Computed values

2H-SiC (P63mc) (started as wurtzite) was studied in DFT (LDA) (remark: doubtful: it includes the strain energy of another functional's geometry), where its energy difference ΔE with respect to the R3m phase equals 2.62 meV atom⁻¹.